Task: estimate the r²SCAN+rVV10 result for BSeF [R3m, rhombohedral] (at 600 kelvin).
Answer: lattice component of thermal conductivity (κl) 6.7 W/(m K), kL (no isotope scattering) 6.8 W/(m K), lattice thermal conductivity at a grain size of 100 nm 4.9 W/(m K), thermal diffusivity due to phonons 2.8 mm²/s and Cv-weighted anharmonic phonon linewidth as % of frequency 3.3

Task: estimate the DFT-HSE06 result for a disordered solid solution of As1.8Sb0.2Te3 [R-3m, rhombohedral].
Answer: theoretical Eg 0.7 eV

Q: What does r²SCAN with HSE06 band edges give for the point defect Al_Ge in CaGeB2O6 [R-3, rhombohedral] (at the chemical potential limit most favorable to the defect) (remark: further charges may be stable)?
A: The formation energy (charge 0, Fermi level at VBM) is 1.59 eV and the formation energy (charge -1, Fermi level at VBM) is 3.30 eV.

Task: estimate the DFT-r2SCAN result for the neutral point defect v_Pt in PtNi3Si4 [P21/m, monoclinic] (Pt-rich conditions).
Answer: unrelaxed defect formation energy 3.16 eV

Q: What does DFT-r2SCAN give for Ir2Mg2B [Immm, orthorhombic]?
A: The electric field gradient Vzz at Ir is -31.2 ×10²¹ V/m² and the ηQ(Ir) is 0.58.

Q: What does r²SCAN with HSE06 band edges give for the point defect Ba_Hf in HfBaN2 [P4/nmm, tetragonal] (at the chemical potential limit most favorable to the defect)?
A: The formation energy (charge -1, Fermi level at VBM) is 3.37 eV and the formation energy (charge -2, Fermi level at VBM) is 4.76 eV.

Q: What does r²SCAN+SOC give for Ir6CoMn [P4/mmm, tetragonal]?
A: The magnetocrystalline anisotropy energy per unit volume is 4.91 MJ/m³ and the magnetic anisotropy energy (MAE) is 1.7 meV per magnetic atom.

Task: estimate the DFT-r2SCAN result for recoil-free γ-ray resonance absorption by gold-197 in In2AuLa5 [Pbam, orthorhombic].
Answer: gold quadrupole splitting Δ -1.25 mm/s, electric field gradient Vzz at Au -10.9 ×10²¹ V/m² and ηQ(Au) 0.74

Task: estimate the DFT-r2SCAN result for La2Mg4PdAu [Amm2].
Answer: electric field gradient Vzz at Au 29.5 ×10²¹ V/m² and ηQ(Au) 0.29

Q: What does DD-RSH-CAM give for the point defect Ta_In in zinc-blende indium monoarsenide (remark: further charges may be stable)?
A: The (+1/+2) level relative to the valence band maximum is 0.34 eV and the (+1/+2) level's depth below the conduction band minimum is 0.13 eV.

Task: estimate the r²SCAN+rVV10 result for Ta6TlCs2Cl18 [R-3, rhombohedral].
Answer: E_above_hull 0.0 meV atom⁻¹, atomisation energy per atom 4.58 eV/atom, crystallographic density Dx 5.21 g/cc and formation energy per atom including spin-orbit coupling -1.695 eV/atom

Task: estimate the DFT-r2SCAN result for ZrCl [P-3m1].
Answer: TMF 18 K and ΘCW 18 K

Task: estimate the DFT-r2SCAN result for CePaN2Se [Cm].
Answer: E_above_hull 0.0 meV atom⁻¹, atomisation energy per atom 6.55 eV/atom, crystallographic density Dx 7.84 g/cc and formation energy per atom including spin-orbit coupling -2.075 eV/atom

Task: estimate the DFT-r2SCAN result for recoil-free γ-ray resonance absorption by gold-197 in InAuPtMg [P4mm, tetragonal].
Answer: gold quadrupole splitting Δ -1.04 mm/s, electric field gradient Vzz at Au -9.84 ×10²¹ V/m² and ηQ(Au) 0.00

Task: estimate the r²SCAN+SOC result for Au6MnGe [I4/mmm, tetragonal].
Answer: orbital magnetic moment of manganese with spins along c 0.013 μ_B and Mn orbital magnetic moment (spin quantization axis along a) 0.000 μ_B

Q: What does r²SCAN+rVV10 give for PaHoS4 [P2/m, monoclinic] (remark: 4f levels left out)?
A: The formation energy per atom including spin-orbit coupling is -2.005 eV/atom.